* a Ga dangling bond (backed by three N) near the interface of SiO2 on the polar faces of Al0.25Ga0.75N, 0.6 Å into the Al0.25Ga0.75N from interface 1, the metal face, (0001), of Al0.25Ga0.75N against SiO2, total charge 0, reaction: among the atoms of Ga-H + HCl, a step that breaks Ga-O, Ga-H and Cl-H and forms Al-Cl and H-H: HISS (remark: one path at one site in one model; a more direct path may be much lower; an end point may not be fully relaxed; may include a change elsewhere in the stack; more than one step, with one saddle converged; the path dips below its end; not checked against measurements) reverse barrier 1.53 eV
* monoclinic ZrO2(-111) bearing 2.3 terminal OH, 2.3 bridging OH and 2.3 H2O per nm² (hydroxylated), reaction O-H* + Si2Cl6 → O-Si(SiCl3)Cl2* + HCl (first ligand exchange; SiCl3 = trichlorosilyl), 1.33 nm² cell: RPBE//r2SCAN+rVV10 (remark: r2SCAN+rVV10 missed its lab check on barriers; a higher saddle may lie on the way; other bonds change too; the saddle covers only a later part of the step; the saddle covers only part of the step) reverse barrier (from the adsorbed products) 0.14 eV